| Compound | Space group | System | Theory | Remark | Result |
|---|---|---|---|---|---|
| VCuK₂Se₄(100) surface | Fddd, no. 70 | 5.5 Å film | r2SCAN+rVV10 | - | net moment 0.1 μB/atom |
| Rb₄Cs₄Te₃Se | I4mm, no. 107 | - | DFT (r2SCAN) | - | mean electron mass 0.33 m_e |
| MgCd2S3 | Cm | neutral Mg vacancy (site 2 of 2), 36-atom cell, from the pure elements | DFT (LDA) | doubtful: it includes the strain energy of another functional's geometry | defect formation energy 6.0 eV |
| SnGeS₃ | P2₁/c, no. 14 | bromine substituting for sulfur (Br_S) (site 2 of 3), 1 in 24 | DFT (LDA) | - | net spin moment of the cell 1 μB; largest spin moment on one atom 0.365 μB |
| PdNi2Al3 | P4/mmm | (110) surface, 8.2 Å film | MS0 | - | calculated band gap 0.0 eV |
| Ga₂TaTi₃C₂ | P3m1, no. 156 | - | DFT (PBEsol) | - | calculated band gap 0.0 eV |
| Y₂H₂BrI₃ | P3m1, no. 156 | neutral iodine vacancy (V_I) (site 1 of 3), 32-atom cell | rev-vdW-DF2 | - | net spin moment of the cell 1 μB; largest spin moment on one atom 0.146 μB |
| Rb2CdF4 | I4/mmm | (001) surface, 13.8 Å film | DFT (r2SCAN) | - | electron affinity 1.3 eV |
| PtNb₈ | - | film with its surfaces parallel to the (110) planes, about 14 Å thick, with Ti for the outermost Nb | DFT (PBEsol) | - | mean distance to the nearest neighbour 2.700 Å; height between the outermost atoms 10.98 Å; distance from a replaced site to the nearest atom of the rest of the film 2.633 Å |
| Fe₃Si | Fm3̄m, no. 225 | copper substituting for silicon (Cu_Si), 1 in 8 | PBEsol+DMFT | - | largest lasting moment of a d shell in the paramagnet 2.291 μB; largest instantaneous moment of a d shell 2.576 μB |
| IrWNb₆ | Amm2, no. 38 | - | hybrid DFT (HSE06) | - | density of states within about 0.4 eV of the Fermi level 0.538 states/eV per atom; shear modulus (Hill average) 72.29 GPa; Young's modulus (Hill average) 196.1 GPa; Poisson's ratio (Hill average) 0.356 |
| PbLi₂Na₂Sb₂ | - | film with its surfaces parallel to the (101̄1) planes, about 8 Å thick (on the ordered crystal's own axes) | HSEsol | - | calculated smallest direct gap 0.781 eV |
| MoCu5 | P4/mmm | (110) surface, 3.6 Å film | MACE-MPA-0 (machine-learned potential) | - | surface energy 1.6 J/m2 |
| Cu₄AuHgSb₂S₈ | Amm2, no. 38 | - | DFT (r2SCAN) | - | volume 21 Å³/atom |
| V₃SrO₈ | C2/m, no. 12 | - | hybrid DFT (HSE06) | doubtful: it includes the strain energy of another functional's geometry | energy of formation -2.7 eV/atom |
| Sc₂MgSi₂ | P4/mbm, no. 127 | niobium substituting for scandium (Nb_Sc), 1 in 12 | DFT (r2SCAN) | - | density of states within about 0.4 eV of the Fermi level 0.359 states/eV per atom |